| Formula | Space group | Case | Method | Electron work function [eV] |
|---|---|---|---|---|
| intermetallic Mn₄Rh₂IrPt | I4/mmm, #139 | (112) face | DFT-r2SCAN | 4.31 |
| TaRuAs (tantalum ruthenium arsenide) | Pnma, #62 | (110) face | DFT-r2SCAN | 4.68 |
| Nb₄BeSi (niobium beryllium silicide) | P4/mcc, #124 | (001) face | DFT-r2SCAN | 4.67 |
| TiNiGe (titanium nickel germanide) | Pnma, #62 | (210) face, spin-unpolarized | DFT-r2SCAN | 4.58 |
| B1 ThC | - | (100) face | DFT-r2SCAN | 2.86 |
| TiCuSi (titanium copper silicide) | Pnma, #62 | (101) face | DFT-r2SCAN | 3.90 |
| PtHg | C2/m | (510) surface | DFT-r2SCAN | 4.86 |
| intermetallic PrCd₃ | Fm3̄m, #225 | (110) face | DFT-r2SCAN | 3.88 |
| CaTi₂CN₂ | P3̄m1, #164 | (011̄3) face | DFT-r2SCAN | 2.53 |
| MoFe₃Al₆Si₂ (molybdenum iron aluminum silicide) | P4/nmm, #129 | (001) face | DFT-PBEsol | 3.26 |
| B19 WIr | Pmma | (001) surface | DFT-r2SCAN | 5.11 |
| intermetallic Mn₃CoPd₂ | P4/mmm, #123 | (110) face | DFT-r2SCAN | 4.34 |
| Pd2CoIn | I4/mmm | (100) surface | DFT-PBEsol | 4.70 |
| MoMn₂C (molybdenum manganese carbide) | Pnma, #62 | (001) face | DFT-r2SCAN | 4.33 |
| NaCdBi | P63mc | (10-10) surface | r2SCAN+rVV10 | 2.82 |
| Ta₂CoB₂ (tantalum cobalt boride) | P4/mbm, #127 | (301) face | DFT-PBEsol | 4.42 |
| TlZn₂AuO₄ (thallium zinc gold oxide) | R3̄m, #166 | (112̄0) face | DFT-r2SCAN | 5.09 |
| PaRu₃B (protactinium ruthenium boride) | Pm3̄m, #221 | (211) face | DFT-r2SCAN | 3.99 |
| BaSrGe₄ (barium strontium germanide) | P3̄m1, #164 | (101̄2) face | DFT-r2SCAN | 3.19 |
| Ca₅Cr₃O₁₃ (calcium chromium oxide) | P6₃/m, #176 | (112̄2) face | DFT-r2SCAN | 4.01 |
| intermetallic FePd₆Au | I4₁/amd, #141 | (102) face | DFT-r2SCAN | 5.04 |
| Nb₆BiSb (niobium bismuth antimonide) | Pm3̄, #200 | (221) face | DFT-r2SCAN | 3.78 |
| YMn3B2 | P6/mmm | (30-31) surface | DFT-r2SCAN | 3.67 |
| MnP-type PtGe | Pnma | (210) surface | DFT-PBEsol | 4.95 |